First-principles data

BaSr₃Sn₂O₈ (barium strontium tin oxide) (Cm, monoclinic)
functional: HSE06
remark: doubtful: it includes the strain energy of another functional's geometry
mixing energy relative to Sr₂SnO₄ and Ba₂SnO₄ in the Cmce structure: 10.31 meV atom⁻¹